At the RPBE//r2SCAN+rVV10 level, the reaction O-Fe(acac)2* + H2O → O-Fe(OH)(acac)* + Hacac (co-reactant's ligand exchange; following O-H* + Fe(acac)3 → O-Fe(acac)2* + Hacac; the grafted Fe is bonded to one O of the surface) on α-cristobalite SiO2(101) with 4.9 single silanols per nm² (1.63 nm² cell) (remark: r2SCAN+rVV10 missed its lab check on barriers; a higher saddle may lie on the way; a lower path may exist) shows an E_a from the adsorbed state of 0.60 eV, a transition-state energy relative to the separated reactants of 0.25 eV, a backward barrier from the adsorbed products of 0.06 eV and an overall energy barrier including desorption (largest rise from any state to a later one) of 0.60 eV.
At the HSE06-D3(BJ)//r2SCAN+rVV10 with a CCSD(T) cluster correction level, the etch step (*Si)2(*SiF)Si• + SF4(g) → (*Si)2(*SiF)SiF + SF3(g) (the dangling bond taking F from SF4) on Si(100)-(2×1), with one F on each dimer atom (1.18 nm² cell) (remark: this method missed its lab check on barriers; semilocal DFT tends to lower or remove radicals' barriers) shows an E_a (from the adsorbed state) of 0.28 eV, a transition-state energy relative to the separated reactants of 0.23 eV and an energy barrier for the reverse reaction, starting from an intermediate of 2.18 eV.